DFT results

With r²SCAN+rVV10 shifted to the HSE06 gap, we obtain for Rb2CuVS4 (Fddd) a refractive index at 589 nm (along a) of 2.72, a refractive index at 589 nm (along b) of 2.41 and a refractive index at 589 nm (along c) of 2.33.
Calculations on NiPdBi2 (P-3m1) with DFT (r2SCAN) yield a states at Fermi level with spin-orbit coupling of 0.61 per eV per atom.
With DFT (r2SCAN), we obtain for Tm3Ru (Pnma, no. 62) an interband ε2 (3 eV) of 16 and an interband ε2 (5 eV) of 5.6.
With r²SCAN+U, we obtain for CaNi3(CO3)4 (R32, no. 155) a net moment of 0.10 μB/atom.
With r²SCAN+U, we obtain for Na5Fe2(CO3)2(PO4)2 (Pm, no. 6) a hole mass (along a) of 5.3 m_e.
Calculations on manganese silicon nitride (Pna21, no. 33) with DFT (r2SCAN) yield a bulk modulus of 193 GPa.
With DFT (r2SCAN), we obtain for SrZrTiIr2 (I-4m2, no. 119) an interband ε2 (0.5 eV) of 45, an interband ε2 (0.75 eV) of 26, an interband ε2 (1 eV) of 18, an interband ε2 (1.25 eV) of 16, an interband ε2 (1.5 eV) of 14 and an interband ε2 (2 eV) of 16.
With r²SCAN+U, we obtain for FrCoFeF6 (Imma, no. 74) a hole mass (along a) of 6.1 m_e, a hole mass (along c) of 17 m_e and a hole mass (along b) of 29 m_e.
Calculations on RbK2RhH6 (Fm-3m, no. 225) with DFT (r2SCAN) yield a field gradient Vzz (Rb) of 0.00 ×10²¹ V/m², a field gradient Vzz (K) of 0.00 ×10²¹ V/m², a field gradient Vzz (Rh) of 0.00 ×10²¹ V/m², a field gradient Vzz (H) of 1.24 ×10²¹ V/m², a field gradient's asymmetry (H) of 0.00 and a quadrupole coupling size (H) of 0.086 MHz.
Calculations on MgFeSn2O6 (P1) with hybrid DFT (HSE06) yield a calculated least direct gap of 1.63 eV and a calculated band gap with spin-orbit coupling of 1.63 eV.
Calculations on Sc6NiP2 (P-62m) with DFT (r2SCAN) yield an interband ε2 (0.5 eV) of 31, an interband ε2 (0.75 eV) of 28, an interband ε2 (1 eV) of 27, an interband ε2 (1.25 eV) of 21, an interband ε2 (1.5 eV) of 23 and an interband ε2 (2 eV) of 11.
Calculations on Rb2Sn2O3 (R-3m, no. 166) with r²SCAN shifted to the HSE06 gap yield a refractive index at 589 nm (across c) of 2.39 and a refractive index at 589 nm (along c) of 2.14.
Calculations on Zr3Fe8Ge (R3m, no. 160) with DFT (r2SCAN) yield a field gradient Vzz (Ge) of -1.94 ×10²¹ V/m², a field gradient's asymmetry (Ge) of 0.00, a quadrupole coupling size (Ge) of 9.18 MHz and a highest NQR line (Ge) of 1.53 MHz.
As measured, Ga2Te3 (α, cubic, F-43m) has an electron mass of 0.39 m_e. With r²SCAN+rVV10, we obtain for gallium sesquitelluride (C2/m, no. 12) a mean electron mass of 0.23 m_e.
With DFT (r2SCAN), we obtain for Ba4RhAg2 (C2/m, no. 12) an electrons per atom (filled shells, Ba 5p) of 6.0, a band centre from the Fermi level (filled shells, Ba 5p) of -14.10 eV, an electrons per atom (filled shells, Rh 4d) of 9.1, a band centre from the Fermi level (filled shells, Rh 4d) of -1.63 eV, an electrons per atom (filled shells, Ag 4d) of 9.9 and a band centre from the Fermi level (filled shells, Ag 4d) of -4.86 eV.
Calculations on full-Heusler Sr2AuBi with r²SCAN+rVV10 yield a bulk modulus of 41 GPa.
With DFT (r2SCAN), we obtain for Mg2CuAl3 (P63/mmc) a bulk modulus of 79 GPa.
With r²SCAN+U, we obtain for Rb5NpF9 (Cmc21, no. 36) an other spins edge below the valence band top of 1.71 eV and an other spins edge above the conduction band bottom of 0.73 eV.
With DFT (r2SCAN), we obtain for Pd3ZnIn2 (P4/mmm, no. 123) a bulk modulus of 142 GPa.
With DFT (r2SCAN), we obtain for Pd7B3 (P63mc) a volume of 12.3 Å³/atom.
Calculations on NbMo8 (I4/mmm, no. 139) with DFT (r2SCAN) yield an energy of formation of -0.04 eV/atom.
Calculations on Y7MnCl12 (R-3, no. 148) with r²SCAN+rVV10 yield a net moment of 0.00 μB/atom.
Calculations on ZrMn6Ge6 (P6/mmm, no. 191) with DFT (r2SCAN) yield an energy of formation of -0.28 eV/atom.
With r²SCAN+rVV10, we obtain for C16H8Br2N2 (Cc, no. 9) a mean Bader basin volume (C) of 10.4 Å³, a mean Bader basin volume (H) of 6.2 Å³, a mean Bader basin volume (N) of 22.7 Å³ and a mean Bader basin volume (Br) of 33.4 Å³.